Computed values

Compound, Space group, System, Functional, Result
ordered In0.75Ga0.25Se0.5S0.5, R3m, under biaxial strain of +1% in the (0001) plane, PBE+D3(BJ), length of lattice vector a 3.920 Å; unit cell dimension c 48.21 Å; crystal density 4.941 g/cc; average nearest-neighbor distance 2.565 Å; minimum first-shell coordination distance d_min of Ga 2.451 Å; longest Ga–neighbour distance in the first coordination sphere 2.629 Å
MnN, I-4m2, -, DFT (PBE), length of lattice vector a 3.034 Å; unit cell dimension c 4.322 Å; crystal density 5.754 g/cc; average nearest-neighbor distance 1.863 Å